DFT results

1. Cl on O's site in amorphous In-Ga-Zn oxide (In:Ga:Zn = 1:3:6), at an O site originally bonded to Ga at 1.84 Å, Zn at 1.99 Å, Zn at 2.01 Å, Zn at 2.07 Å: HISS (remark: a learned potential made the glass; not checked against measurements; one site in one model) Fermi level, counted upwards from the conduction band minimum, at which the ion takes two electrons and parts into a neutral O vacancy and a distant ion (charge +1) 0.04 eV
2. F_O defect in a-In-Ga-Zn-O with a cation ratio of In:Ga:Zn = 2:1:1, O site originally coordinated by two Zn at 1.99 and 2.02 Å and two In at 2.15 and 2.17 Å: r2SCAN meta-GGA (remark: a learned potential made the glass; not checked against measurements; one site in one model) Fermi level, counted upwards from the conduction band minimum, at which the ion takes two electrons and parts into a neutral O vacancy and a distant ion (charge +1) 0.90 eV
3. Cl_O defect in a-In-Ga-Zn-O with a cation ratio of In:Ga:Zn = 1:4:1, O site with Ga–O = 1.91 Å, Zn–O = 1.92 Å and In–O = 2.44 Å before defect formation: HISS (remark: a learned potential made the glass; not checked against measurements; one site in one model) Fermi level, counted upwards from the conduction band minimum, at which the ion takes two electrons and parts into a neutral O vacancy and a distant ion (charge +1) 0.44 eV
4. Cl on O's site in amorphous In-Ga-Zn oxide (In:Ga:Zn = 3:2:1), at an O site originally bonded to Ga at 1.84 Å, In at 2.08 Å, In at 2.11 Å: r2SCAN meta-GGA (remark: a learned potential made the glass; not checked against measurements; one site in one model; a lower form exists; it settled at another place or with other bonds; includes a lasting rearrangement of the glass) Fermi level, counted upwards from the conduction band minimum, at which the ion takes two electrons and parts into a neutral O vacancy and a distant ion (charge +1) 1.06 eV